Simulation summary

- BeSiB₂As₄ (space group I4̄), hydrogen interstitial (Hᵢ): the study of a defect (r2SCAN, against HSE06's band edges) defect's formation energy in mid-gap, under the growth that favours it 2.42 eV
- Al₅As₃SeS₂ (space group Pmc2₁), germanium substitutional on arsenic (Ge_As): the study of a defect (r2SCAN+rVV10, against HSE06's band edges, with one trapped carrier's self-interaction removed) defect's formation energy in mid-gap, under the growth that favours it 0.80 eV